Within HSE06, orthorhombic Al5As5GaSb [Pmm2, no. 25] is found to have a calculated Eg^dir of 1.667 eV.
monoclinic LuO7Si2Y [C2, no. 5] was studied in mBJ, where its calculated Eg^dir equals 7.179 eV.
Hg2Mg3S4Se [R3m] (+4.5% shear strain between [11-20] and [0001]) was studied in HSE12, where its calculated Eg^dir equals 1.798 eV.
AuCuBi2O2S2 [P-4m2] was studied in N12-SX, where its calculated Eg^dir equals 1.424 eV and its median energy of optical transitions equals 5.011 eV.